DFT results

With r2SCAN + SOC, we obtain for LaCrAs2 (R-3m) an anisotropy constant K of 0.020 MJ/m³ and a magnetic anisotropy energy (MAE) of 0.011 meV per magnetic atom.

With r²SCAN, we obtain for Hf3Co/a-SiO2 (remark: a learned potential made the glass) an ideal work of separation with unrelaxed surfaces of 2.768 J m-2.

With r2SCAN with HSE06 band edges, we obtain for a V_O center in MgSeO4 (Pnma) (site 4c at 0.12 0.25 0.79) (remark: further charges may be stable) a PL FWHM (300 K, electron capture, initial charge +1) of 0.68 eV.

Calculations on I41/amd MoB(001) on P-62m Pd2Ge(10-10) with r2SCAN+rVV10 yield a work of separation of 3.16 J m-2, a closest atomic contact across the interface of 2.07 Å and a ΔΦ (MoB relative to Pd2Ge) of -0.06 eV.

Calculations on Na3ScPu2Se6 (C2/m) with r2SCAN+rVV10 shifted to the HSE06 gap yield a refractive index (589 nm, nearly ⊥ ab plane) of 2.25, a refractive index nb at 589 nm of 2.56 and an index of refraction at 589 nm along a principal axis tilted 5° from a of 2.57.

With r²SCAN, we obtain for non-crystalline Sb–S (15 at.% Sb and 85 at.% S) a total dielectric constant (electronic + ionic) of 7.296.

With r2SCAN+U, we obtain for EuPd3S4 (Pm-3n) a Curie transition temperature of 31 K, a mean-field estimate of the ordering temperature of 40 K, a Weiss temperature of 40 K, a width of the magnon spectrum of 5.2 meV, a quadratic spin-wave dispersion coefficient of 17 meV Å² and an exchange stiffness constant of 0.31 pJ/m.

With r²SCAN, we obtain for CoPd3Cu2 (P4/mmm) a maximum ρλ over the transport axes of 27.9 ×10⁻¹⁶ Ω m².

With r²SCAN, we obtain for CrO(SeO4) (P-1) a u_rms(O) along a at 298 K of 0.099 Å, a square root of the b-axis mean-square displacement of O at 298 K of 0.099 Å and an O c-axis RMS displacement at 298 K of 0.099 Å.

With r²SCAN, we obtain for the Mössbauer signal from 197Au nuclei in Cu14AuAs (Amm2) a quadrupole splitting ΔEQ of Au of -1.59 mm/s, a Vzz at the Au nucleus of -13.2 ×10²¹ V/m² and an EFG asymmetry (Au) of 0.94.

Calculations on CrIr8 (I4/mmm) with r2SCAN + SOC yield a magnetic anisotropy energy (MAE) of -2.8 meV per magnetic atom.

Calculations on a Gd_Cd center in Cu2CdSiTe2Se2 (Fmm2) with r2SCAN+rVV10 with HSE06 band edges (remark: 4f levels left out) yield a trap level Et − Ev (+1/0) of 1.17 eV and a trap depth Ec − Et (+1/0) of 0.01 eV.